Calculated properties

ordered Cs₁.₅Rb₀.₅S [No. 115] by r2SCAN+rVV10 -> hole mass (harmonic mean over directions) 2.096 m_e
YScGa₂N₄ [No. 160], constrained to the YScIn₂N₄ lattice by DFT (PBEsol) (remark: doubtful: a control may not isolate what it is meant to, or may not be quite as described) -> hole mass (harmonic mean over directions) 0.624 m_e
Mg2SnZnO4 [P2/m] by M06-SX (remark: doubtful) -> hole mass (harmonic mean over directions) 1.234 m_e
bcc Ar [Im-3m] by HSE06+D3 (remark: doubtful) -> hole mass (harmonic mean over directions) 3.680 m_e
Rb₂InGaAs₂O [No. 8], at p = 3 GPa by WC (remark: doubtful) -> hole mass (harmonic mean over directions) 0.346 m_e
NaLaZr₂O₆ [No. 123] by r2SCAN meta-GGA (remark: doubtful) -> hole mass (harmonic mean over directions) 1.682 m_e
C3H5N9 [P-1], -2% biaxial strain in the (001) plane by rVV10 (remark: doubtful) -> hole mass (harmonic mean over directions) 5.354 m_e
C₂N₄O₄S₃ [No. 15], at p = 3 GPa by SCAN+rVV10 -> hole mass (harmonic mean over directions) 2.411 m_e
B₅H₉ [No. 107] by DFT-LDA (remark: doubtful) -> hole mass (harmonic mean over directions) 2.124 m_e
Al₆Te₂Se₃S [No. 156], (0001) in-plane biaxial strain of +1% by TM -> hole mass (harmonic mean over directions) 0.359 m_e
Sb₂SO₆ [No. 68] by SCAN -> hole mass (harmonic mean over directions) 1.066 m_e, median energy of the optical transitions 6.457 eV
CuAlSiTe₄ [No. 82] by mTASK -> hole mass (harmonic mean over directions) 0.458 m_e